Computed values

## RuTi in Pm-3m, K on Ti's site
r2SCAN results
remark: not checked against measurements; may not be converged with the cell's size
dissolution energy of K with elemental bulk K and Ti as reference states: 6.93 eV

## interstitially incorporated Sn in amorphous La2O3, charge +2, mean over cells
r2SCAN results
remark: a learned potential made the glass; a saddle is unconfirmed
Bader atomic charge of Sn at the TS of the hop: 1.24 e
net spin moment at the migration saddle point: 0.0 Bohr magnetons
Sn nearest-neighbor distance at the top of the migration barrier: 2.01 angstrom
transition-state strain energy of the glass matrix for migration: 5.47 eV

## clean Ir(111) single-crystal surface, ordered monolayer of the phosphonic acid C12H24F3O3P (R-PO(OH)2 → RPO3H* + ½ H2, R = 12,12,12-trifluorododecyl), 3.93 molecules per nm², 1 per cell
rev-vdW-DF2 results
remark: this kind of calculation missed its lab check; such tilts were far too large
θ_tilt of the chains (vs surface normal): 46 deg

## cubic C in Fd-3m, cubic, zirconium at a substitutional site, charge +1, spin 1/2, about Cs symmetry, nucleus: C with 4 C at 1.51 to 1.55 Å, 2.19 Å from the atom with the most spin, mean of 2 alike
DD-PBE0 on HSE06 geometries results
carbon-13 contact hyperfine coupling: 5.75 MHz
b(¹³C) (where A∥ = a + 2b): 2.11 MHz
Voronoi atomic spin population ρ: 0.013 electrons

## 3C-SiC in F-43m, P on Si's site next to a vacancy of Si, 3C polytype, charge 0, spin 3/2, about Cs symmetry, nucleus: C with 3 Si at 1.84 Å, with the most spin
DD-PBE0 on HSE06 geometries results
carbon-13 contact hyperfine coupling: 38.4 MHz
b(¹³C) (where A∥ = a + 2b): 19.1 MHz
Voronoi atomic spin population ρ: 0.664 electrons

## Sc-doped antipolar orthorhombic Pbca HfO2 with 12.5% Sc on the cation sites and 3.12% charge-compensating O vacancies on the O sites, clamped to the polar phase's (001) plane at +2% biaxial strain, in its own lowest orientation, one quasi-random Hf28Sc4O62 cell
PBEsol results
remark: not checked against measurements
film energy relative to the polar orthorhombic phase (Pca2_1) film: -18.6 meV per formula unit

## amorphous In-Ga-Zn oxide (In:Ga:Zn = 1:1:2), O atom (bonded to 1 In, 1 Ga and 1 Zn; 3.67 Å from the defect) at interstitial H (charge -1; as a hydroxyl; nearest metals Zn at 2.5 Å, Zn at 2.6 Å, Ga at 2.7 Å, In at 2.9 Å and Zn at 3.0 Å)
LAK on r²SCAN geometries results
remark: such values missed their lab check; a learned potential made the glass; metals trap two of the electrons, and in HSE06 such forms are almost never as stable as charge +1; includes a lasting rearrangement of the glass
¹⁷O quadrupole coupling constant (C_Q): 2.80 MHz

## cubic Cu in Fm-3m, cubic, complex of two cobalt atoms replacing two copper atoms, 108-site supercell, 3.58 Å apart, on lattice sites 3.57 Å apart, sharing 4 host neighbours, parallel moments
r2SCAN results
relaxation volume change ΔV_rel on pairing: -0.1 Å^3
max. displacement of a matrix atom: 0.01 angstrom
QTAIM atomic charge q(Co): 0.20 e
minimum Co-Cu distance: 2.53 angstrom
off-centre shift of cobalt relative to its lattice site: 0.01 angstrom

## monoclinic HfO2 in P21/c, Rh on Hf's site, charge +2, spin 3/2, about C1 symmetry, nucleus: Hf with 7 O at 2.02 to 2.27 Å, 3.88 Å from the atom with the most spin
r²SCAN on HSE06 geometries results
remark: hardly checked against measurements for such a metal; a lower, rearranged state exists; the isotropic part lacks core polarization
isotropic component of the ¹⁷⁷Hf hyperfine tensor: -5.24 MHz
axial part (A∥ − A_iso)/2 of the ¹⁷⁷Hf hyperfine tensor: -0.18 MHz

## otherwise clean AlAs(110), reaction Cl* → Cl(g) (desorption of a radical) at a surface Al atom, a neighbouring As bears nothing, 1.36 nm² cell
RPBE//r²SCAN+rVV10 results
remark: not checked against measurements
desorption energy: 2.71 eV

## amorphous Ga-Zn mixed oxide with a molar Ga-to-Zn ratio of 1:5, Zn atom (bonded to 4 O; 3.66 Å from the defect) at an O vacancy holding one H (charge +1; as H on metal; the missing O was bonded to 1 Ga and 3 Zn; nearest metals Zn at 1.9 Å, Ga at 2.0 Å, Zn at 2.0 Å, Zn at 2.4 Å and Zn at 3.1 Å)
r2SCAN results
remark: not checked against measurements; a learned potential made the glass; without the cell's charged background, about 0.2 eV higher per unit of positive charge; with the core hole its sign may differ
ΔEB(Zn 1s, initial state) with respect to the pristine-film Zn average: -0.36 eV
Zn 1s binding energy shift without final-state effects, relative to the same atom in the absence of the defect: -0.63 eV

## monoclinic ZrO2, gold dopant on a zirconium site, charge 0, spin 1/2, about C1 symmetry, nucleus: O with 3 Zr at 2.08 to 2.18 Å, 2.71 Å from the atom with the most spin
HSE06 results
remark: this charge is never the stable one
isotropic part of the ¹⁷O hyperfine tensor: -3.18 MHz
anisotropic part b of the ¹⁷O hyperfine interaction (A∥ = a_iso + 2b): -3.83 MHz
¹⁷O quadrupole coupling constant: 1.04 MHz
asymmetry of the EFG tensor: 0.62
Voronoi atomic spin population ρ: 0.020 electrons
PAW-sphere s spin population of the atom: 0.001 electrons

## OH/NH-terminated β-Si3N4(0001) with 6.0 OH nm⁻² and 6.0 NH nm⁻², Cl atom (bonded to B; accepting 2 H bonds from O) of intact adsorbed BCl3, coverage 0.67 per nm²
PBEsol ΔSCF on r²SCAN+rVV10 geometries results
remark: its lab check passed, but had no case like this; the surface is metastable, as it has a lower form; a bond of the surface opens
BE(Cl 2p3/2) relative to E_vac of the surface prior to adsorption (single-line experimental calibration): 204.34 eV

## amorphous multicomponent oxide with In, Ga and Zn cations in a mole ratio of 5:1:3, Zn atom (bonded to 5 O; 3.98 Å from the defect) at an O vacancy (charge +2; the missing O was bonded to 2 In and 2 Zn; nearest metals In at 2.1 Å, Zn at 2.2 Å, In at 2.6 Å, Zn at 2.8 Å and In at 3.4 Å)
LAK on r²SCAN geometries results
remark: such values missed their lab check; a learned potential made the glass; the sign means little, as η is near 1
C_Q(⁶⁷Zn): 12.9 MHz

## dimerized Si0.5Ge0.5(100) with OH at the Si end and H at the Ge end of each dimer, on alternating sides of the row, etch step (*GeH)(*Si)2Si(OH) + HCl(g) → (*GeH)(*Si)2SiCl + H2O(g) (HCl replacing OH), at the Si that starts bonded to O at 1.66, Si at 2.35, Si at 2.36 and Ge at 2.47 Å, whose 1.66 Å bond breaks, 1.22 nm² cell
r²SCAN+rVV10 results
remark: its k-points omit Γ, so the gap may be too wide; one random arrangement of the alloy
slab HOMO energy vs. vacuum before the reaction step: -4.73 eV
slab conduction band minimum (CBM) including surface states, relative to vacuum, before reaction: -3.24 eV
vacuum-aligned highest occupied level of the product slab, free of gaseous products: -4.92 eV

## entrance-channel complex of the gas-phase HfF4 + H2O2 → Hf(OOH)F3 + HF protolysis, singlet
ωB97M-V//ωB97X-D3(BJ) results
remark: not checked against measurements
enthalpy change from the free reactants at 298 K: -72.7 kJ mol⁻¹

## gas-phase dissociative ionization e⁻ + Hf(EtCp)(NMe2) → Hf(EtCp) + NMe2⁺ (rearranged) + 2 e⁻
ωB97M-V//ωB97X-D3(BJ) results
remark: not checked against measurements; spin-contaminated
0 K thermochemical limit for the reaction: 9.62 eV

## amorphous In-Ga mixed oxide with a molar In-to-Ga ratio of 1:5, O atom (bonded to 3 Ga; 3.52 Å from the defect) at interstitial H (charge -1; as a hydroxyl; nearest metals Ga at 2.3 Å, Ga at 2.8 Å, Ga at 2.8 Å, Ga at 2.8 Å and Ga at 3.2 Å)
r2SCAN results
remark: such values missed their lab check; a learned potential made the glass; the structure isn't a minimum in HSE06; metals trap two of the electrons, and in HSE06 such forms are almost never as stable as charge +1
¹⁷O quadrupole coupling constant (C_Q): 5.58 MHz
asymmetry ηQ of the quadrupole coupling tensor: 0.52

## cubic Co in Fm-3m, cubic, helium interstitial migration, ferromagnetic, at the highest saddle for diffusion in three dimensions, He next to 6 Co
RPBE results
QTAIM atomic charge q(He): -0.14 e
QTAIM atomic basin volume of He: 3.5 Å^3
local magnetic moment on He: 0.03 Bohr magnetons
total magnetic moment difference M_defect − M_perfect: -0.5 Bohr magnetons

## Si(100)-(2×1):H (one H per dimer atom), reaction Si-H* + Zr(MeCp)2Me(OMe) → Si-Zr(MeCp)2(OMe)* + CH4 (ligand exchange on a hydrogen-ended surface), 1.18 nm² cell
HSE06-D3(BJ)//r²SCAN+rVV10 with a ωB97M-V cluster correction results
remark: not checked against measurements
E(pre-reaction complex) − E(surface) − E(gas-phase reactant): -0.79 eV
net energy change from isolated reactants to isolated products: -0.94 eV
pre-desorption reaction energy E_rxn (vs. separated reactants): -1.09 eV
energy required to desorb the gaseous product: 0.15 eV

## hexagonal La2O3 in P-3m1, trigonal, nickel dopant on a lanthanum site, charge -1, spin 1, about C3v symmetry, nucleus: O with 5 La at 2.41 to 2.81 Å, 3.56 Å from the atom with the most spin, mean of 3 alike
r²SCAN on HSE06 geometries results
remark: in a test radical the isotropic part was over 25% off the all-electron value
isotropic part of the ¹⁷O hyperfine tensor: -0.63 MHz
anisotropic part b of the ¹⁷O hyperfine interaction (A∥ = a_iso + 2b): -0.55 MHz

## vacant Ga site near the interface of pseudomorphic Al0.5Ga0.5N on GaN(0001), 3.5 Å into the Al0.5Ga0.5N from interface 2, the N face, (000-1), of GaN against Al0.5Ga0.5N, at a site bonded to 4 N
r2SCAN results
remark: one site in one model; a metastable level in HSE06; the defect moves or rebonds away from this site; the same calculation in HSE06 missed its lab check
(+3/+2) charge transition level above the VBM of GaN: 0.24 eV

## amorphous In-Ga-Zn oxide (In:Ga:Zn = 4:2:3), Zn atom (neighbours O at 1.89, 2.00, 2.02 and 2.03 Å; nearest metal Zn at 2.76 Å; 5.36 Å from the defect) at an O vacancy holding one H (charge 0; as H on metal; the missing O was bonded to 2 In and 2 Zn; nearest metals In at 1.9 Å, Zn at 2.2 Å, In at 2.3 Å, Zn at 2.3 Å and In at 3.3 Å)
r2SCAN results
remark: a learned potential made the glass; this form is never the stable one in HSE06
integrated s spin density within the atom's PAW sphere: 0.002 electrons
p component of the local spin magnetization in the PAW sphere: 0.001 electrons
nd↑ − nd↓ in the atom's PAW sphere: 0.002 electrons

## HI on Si-terminated tetragonal MoSi2(112) in the presence of preadsorbed iodine (5.6 × 10¹⁴ atoms/cm²), 1.24 nm² cell
rev-vdW-DF2 results
remark: the surface itself rearranges; the search may have missed a lower arrangement of the layer
d(I–H) in the adsorbate: 1.64 angstrom

## Ru(0001)–amorphous SiO2–Ru(0001) junction with O added at an areal density of 1.1 nm⁻², O atom (bonded to 1 Si at 1.60 Å and 1 Ti at 1.85 Å with an angle of 140°; bonded to the added Ti; 3.4 Å into the amorphous SiO2 from the electrode's outer plane) at Ti on Si's site (2.6 Å into the amorphous SiO2 from the electrode's outer plane) in a stack
r²SCAN ΔSCF results
remark: atoms' shifts narrowly missed their lab check; one small model of the interface; the shift's zero is unsure by a few tenths of an eV
O 1s core-level shift relative to the mean binding energy 3 to 5.5 Å from the metal in defect-free amorphous SiO2: -1.48 eV

## TaC in Fm-3m, interstitial Os
r2SCAN results
remark: not checked against measurements
heat of solution of Os from bulk osmium: 10.11 eV

## amorphous In-Zn mixed oxide with a molar In-to-Zn ratio of 2:1, In atom (bonded to 5 O at 2.08 to 2.18 Å), defect-free, quenched sample 6
LAK on r²SCAN geometries results
remark: such values missed their lab check, which had only other elements; a learned potential made the glass
¹¹⁵In NQCC (C_Q): -135 MHz

## antimony-doped zinc blende AlN, 8.33 at.% on the cation sublattice, stress-free, one quasi-random Al44Sb4N48 cell
r²SCAN+rVV10 results
volume per cation: 21.67 Å^3

## the aqueous cleavage of the Si-N bond of Si(CH3)(NH2)2-NHSiH3 (a cluster model of SiCN) by F⁻ with NH4⁺, 3 further explicit waters, etchant at 1 mol/L, its parts already together, an alternative to the lowest path found, associative path
ωB97M-V/SMD//B3LYP-D4 results
remark: this method missed its lab check; ωB97M-V's Si-N barriers are far below those from measured etch rates
effective activation Gibbs energy at 25 °C (maximum rise above the lowest preceding minimum, reactants included): 81.5 kJ mol⁻¹

## the reaction SiH3Cl* → SiH2Cl* + H* on Ru/Si-terminated CsCl-type RuSi(110) precovered with 13.4 O per nm², 0.97 nm² cell
r²SCAN+rVV10//rev-vdW-DF2 results
remark: the same calculation in rev-vdW-DF2 missed its lab check on clean surfaces' barriers; the surface itself rearranges; the layer rearranges into a lower form than its reference; it may split as it lands; the layer has a lower arrangement that the search missed; counts from the reactant's rearranged layer; may include a further rebuilding of the surface
intrinsic activation energy of the surface step, from the adsorbed reactant: 1.55 eV

## h-BN, complex of the nitrogen vacancy and an aluminum dopant on a boron site, at the measured lattice, charge 0, spin 1/2, about C2 symmetry, nucleus: B with 3 N at 1.44 Å, 2.47 Å from the atom with the most spin, mean of 2 alike
HSE06 results
¹¹B quadrupolar coupling constant CQ: 3.73 MHz
asymmetry of the EFG tensor: 0.04
Voronoi atomic spin population ρ: 0.012 electrons
PAW-sphere s spin population of the atom: 0.003 electrons
integrated p spin density inside the atomic PAW sphere: 0.009 electrons

## hexagonal Re in P63/mmc, hexagonal, unsupported Ø 0.65 nm nanowire with [0001] axial orientation, made, 10 atoms per repeat, 300 K, current along the wire
RPBE on rescaled r²SCAN geometries results
remark: not checked against measurements
ballistic quantum conductance at ΔEF = -0.2 eV: 7.12 G₀
ballistic quantum conductance at ΔEF = -0.1 eV: 6.40 G₀
ballistic quantum conductance at ΔEF = +0.1 eV: 6.00 G₀
ballistic quantum conductance at ΔEF = +0.2 eV: 6.05 G₀